| crystal | symmetry | method | result |
|---|---|---|---|
| Bi5CuS8 | F-43m | r2SCAN+rVV10 | electric field gradient Vzz at Cu 0.00 ×10²¹ V/m² |
| MgRh2Sc | P4/mmm | DFT (r2SCAN) | electric field gradient Vzz at Sc 0.23 ×10²¹ V/m²; EFG asymmetry parameter η at the Sc site 0.00; size of the Sc NMR quadrupolar coupling CQ 1.23 MHz; highest zero-field quadrupole resonance frequency of the Sc nuclei 0.264 MHz; electric field gradient Vzz at Mg 0.06 ×10²¹ V/m²; EFG asymmetry parameter η at the Mg site 0.00 |
| GeTiY | I4/mmm | DFT (r2SCAN) | electric field gradient Vzz at Ge 0.64 ×10²¹ V/m²; EFG asymmetry parameter η at the Ge site 0.00; size of the Ge NMR quadrupolar coupling CQ 3.02 MHz; highest zero-field quadrupole resonance frequency of the Ge nuclei 0.503 MHz |
| G-phase Ge7Nb6Ni16 | - | DFT (r2SCAN) | electric field gradient Vzz at Nb 3.85 ×10²¹ V/m²; EFG asymmetry parameter η at the Nb site 0.00; size of the Nb NMR quadrupolar coupling CQ 29.8 MHz; highest zero-field quadrupole resonance frequency of the Nb nuclei 4.97 MHz |
| Cu2O3Si | Cmc2_1 | DFT (r2SCAN) | electric field gradient Vzz at Cu -6.86 ×10²¹ V/m²; EFG asymmetry parameter η at the Cu site 0.42; size of the Cu NMR quadrupolar coupling CQ 36.5 MHz; highest zero-field quadrupole resonance frequency of the Cu nuclei 18.8 MHz; electric field gradient Vzz at Si -1.51 ×10²¹ V/m²; EFG asymmetry parameter η at the Si site 0.65 |
| CaLa2NSi | P4/mmm | DFT (r2SCAN) | electric field gradient Vzz at Ca -8.25 ×10²¹ V/m²; EFG asymmetry parameter η at the Ca site 0.00; size of the Ca NMR quadrupolar coupling CQ 8.14 MHz; highest zero-field quadrupole resonance frequency of the Ca nuclei 1.74 MHz; electric field gradient Vzz at La -28.8 ×10²¹ V/m²; EFG asymmetry parameter η at the La site 0.02 |
| AsCl6Cu2 | C2/c | r2SCAN+U+rVV10 | electric field gradient Vzz at Cu -4.95 ×10²¹ V/m²; EFG asymmetry parameter η at the Cu site 0.23; size of the Cu NMR quadrupolar coupling CQ 26.3 MHz; highest zero-field quadrupole resonance frequency of the Cu nuclei 13.3 MHz; electric field gradient Vzz at As -11.9 ×10²¹ V/m²; EFG asymmetry parameter η at the As site 0.61 |
| BaNa5P4Ta | Cc | r2SCAN+rVV10 | electric field gradient Vzz at Ba -9.97 ×10²¹ V/m²; EFG asymmetry parameter η at the Ba site 0.38; size of the Ba NMR quadrupolar coupling CQ 56.9 MHz; highest zero-field quadrupole resonance frequency of the Ba nuclei 29.1 MHz; electric field gradient Vzz at Ta -5.17 ×10²¹ V/m²; EFG asymmetry parameter η at the Ta site 0.17 |
| Cl2F2InRb | P4/mmm | r2SCAN+rVV10 | electric field gradient Vzz at Rb -0.195 ×10²¹ V/m²; EFG asymmetry parameter η at the Rb site 0.00; size of the Rb NMR quadrupolar coupling CQ 0.630 MHz; highest zero-field quadrupole resonance frequency of the Rb nuclei 0.315 MHz; electric field gradient Vzz at In -3.08 ×10²¹ V/m²; EFG asymmetry parameter η at the In site 0.00 |
| Cs2S6TiU2 | C2/m | r2SCAN+rVV10 | electric field gradient Vzz at Cs -14.5 ×10²¹ V/m²; EFG asymmetry parameter η at the Cs site 0.04; size of the Cs NMR quadrupolar coupling CQ 1.21 MHz; highest zero-field quadrupole resonance frequency of the Cs nuclei 0.258 MHz; electric field gradient Vzz at Ti 3.26 ×10²¹ V/m²; EFG asymmetry parameter η at the Ti site 0.36 |
| BaCu2EuSb2 | P-3m1 | r2SCAN+rVV10 | electric field gradient Vzz at Sb -8.67 ×10²¹ V/m²; EFG asymmetry parameter η at the Sb site 0.00; size of the Sb NMR quadrupolar coupling CQ 114 MHz; highest zero-field quadrupole resonance frequency of the Sb nuclei 34.2 MHz |
| Bi2Pt3Se2 | I2_13 | DFT (r2SCAN) | electric field gradient Vzz at Bi 31.6 ×10²¹ V/m²; EFG asymmetry parameter η at the Bi site 0.00; size of the Bi NMR quadrupolar coupling CQ 322 MHz; highest zero-field quadrupole resonance frequency of the Bi nuclei 53.7 MHz; electric field gradient Vzz at Se -4.25 ×10²¹ V/m²; EFG asymmetry parameter η at the Se site 0.00 |